Calculated properties

formula & symmetry & case & method & remark & result \\
\hline
Ta3NbV2C6 (tantalum niobium vanadium carbide) & P4mm & - & OFR2 & - & density of electronic states g(E) within roughly 0.4 eV on either side of the Fermi level 0.463 states/eV per atom \\
CoRh3O8 (cobalt rhodium oxide) & R-3m & - & DFT-HSE06 & - & density of electronic states g(E) within roughly 0.4 eV on either side of the Fermi level 0.218 states/eV per atom; spin polarization near EF -98.19 %; maximum local spin moment 0.632 μB \\
HfScAu8Zn2 intermetallic & P-1 & - & DFT-r2SCAN & - & density of electronic states g(E) within roughly 0.4 eV on either side of the Fermi level 0.327 states/eV per atom \\
ZrTiCo2Si2 & Imma & - & DFT-PBEsol & - & density of electronic states g(E) within roughly 0.4 eV on either side of the Fermi level 0.739 states/eV per atom; Hill-averaged shear modulus GH 99.85 GPa; aggregate Young's modulus Y (VRH) 252.0 GPa; maximum phonon frequency at Γ (simulation cell) 435.8 cm⁻¹; enthalpy of mixing ΔH_mix from the P4/nmm end members ZrCoSi and TiCoSi 23.25 meV per atom; Poisson's ratio (Hill) 0.262 \\
NbFeNiGa intermetallic & I-4m2 & - & DFT (LDA) & - & density of electronic states g(E) within roughly 0.4 eV on either side of the Fermi level 0.938 states/eV per atom; spin polarization near EF -1.51 %; maximum local spin moment 0.718 μB \\
Ni4Sn5Ge3 (nickel tin germanide) & P-43m & - & DFT (LDA) & doubtful & density of electronic states g(E) within roughly 0.4 eV on either side of the Fermi level 0.355 states/eV per atom \\
YScPt4Zn6 intermetallic & Immm & - & DFT-PBEsol & - & density of electronic states g(E) within roughly 0.4 eV on either side of the Fermi level 0.481 states/eV per atom; Hill-averaged shear modulus GH 59.22 GPa; aggregate Young's modulus Y (VRH) 156.3 GPa; maximum phonon frequency at Γ (simulation cell) 279.1 cm⁻¹; enthalpy of mixing ΔH_mix from the P6/mmm end members ScPt2Zn3 and YPt2Zn3 2.721 meV per atom; Poisson's ratio (Hill) 0.320 \\
Zr3Te4Se2 & Cm & - & rVV10 & - & density of electronic states g(E) within roughly 0.4 eV on either side of the Fermi level 0.305 states/eV per atom; Hill-averaged shear modulus GH 18.87 GPa; aggregate Young's modulus Y (VRH) 46.64 GPa; maximum phonon frequency at Γ (simulation cell) 217.7 cm⁻¹; Poisson's ratio (Hill) 0.236 \\
NiPt3Cu8 intermetallic & P-3m1 & - & PBEsol+SOC & - & density of electronic states g(E) within roughly 0.4 eV on either side of the Fermi level 0.458 states/eV per atom \\
WNi3Zn2 intermetallic & P4/mmm & - & DFT-r2SCAN & - & density of electronic states g(E) within roughly 0.4 eV on either side of the Fermi level 0.515 states/eV per atom \\
SnGe8Pb3 & Pmm2 & - & DFT-HSE06 & - & density of electronic states g(E) within roughly 0.4 eV on either side of the Fermi level 0.114 states/eV per atom \\
Y6Pd2LiAg3 intermetallic & I4mm & - & DFT-PBEsol & - & density of electronic states g(E) within roughly 0.4 eV on either side of the Fermi level 0.779 states/eV per atom; Hill-averaged shear modulus GH 29.90 GPa; aggregate Young's modulus Y (VRH) 78.88 GPa; maximum phonon frequency at Γ (simulation cell) 328.0 cm⁻¹; enthalpy of mixing ΔH_mix from the P4/mmm end members Y3PdAg2 and Y3PdLi2 -13.18 meV per atom; Poisson's ratio (Hill) 0.319 \\
Sn2CrMoS8 (tin chromium molybdenum sulfide) & P3m1 & - & WC & not the ground state & density of electronic states g(E) within roughly 0.4 eV on either side of the Fermi level 0.238 states/eV per atom; spin polarization near EF 37.11 %; maximum local spin moment 2.214 μB \\
Zr2O (zirconium oxide) & Pnnm & - & DFT-PBEsol & - & density of electronic states g(E) within roughly 0.4 eV on either side of the Fermi level 0.504 states/eV per atom \\
ZrTaSn2S8 & C2/m & - & r²SCAN+D3(BJ)-ATM+SOC & - & density of electronic states g(E) within roughly 0.4 eV on either side of the Fermi level 0.250 states/eV per atom \\
brownmillerite-type Ca2Co2O5 & Ima2 & - & DFT-r2SCAN & not the ground state & density of electronic states g(E) within roughly 0.4 eV on either side of the Fermi level 0.228 states/eV per atom; spin polarization near EF -17.10 %; maximum local spin moment 2.789 μB \\
Zr4TeSe3 & I4mm & - & rVV10 & - & density of electronic states g(E) within roughly 0.4 eV on either side of the Fermi level 0.621 states/eV per atom; maximum phonon frequency at Γ (simulation cell) 216.8 cm⁻¹; enthalpy of mixing ΔH_mix from the P4/nmm end members ZrTe and ZrSe 11.64 meV per atom \\
Ti2MoAl3 intermetallic & P2/m & - & N12 & - & density of electronic states g(E) within roughly 0.4 eV on either side of the Fermi level 0.640 states/eV per atom \\
CrAu5 & Cmmm & -2.25% biaxial strain in the (001) plane, other dimensions held & r²SCAN-L & - & density of electronic states g(E) within roughly 0.4 eV on either side of the Fermi level 0.343 states/eV per atom; maximum local spin moment 3.762 μB \\
Sn8PbGe (tin lead germanide) & P4/m & - & WC & doubtful & density of electronic states g(E) within roughly 0.4 eV on either side of the Fermi level 0.439 states/eV per atom \\
SrMg2InGa intermetallic & Fmm2 & - & DFT-HSE06 & - & density of electronic states g(E) within roughly 0.4 eV on either side of the Fermi level 0.420 states/eV per atom; maximum phonon frequency at Γ (simulation cell) 241.5 cm⁻¹ \\
Mg2Sn4BiAs3 & Cm & - & DFT (LDA) & - & density of electronic states g(E) within roughly 0.4 eV on either side of the Fermi level 0.320 states/eV per atom \\
Hf3ZrTi2N6 (hafnium zirconium titanium nitride) & P-6m2 & - & MS-PBEl & - & density of electronic states g(E) within roughly 0.4 eV on either side of the Fermi level 0.281 states/eV per atom \\
GdYIr3Ga intermetallic & R3m & - & PBEsol+SOC & - & density of electronic states g(E) within roughly 0.4 eV on either side of the Fermi level 0.683 states/eV per atom; maximum local spin moment 6.747 μB; largest magnitude of the atomic orbital moment μL 0.041 μB \\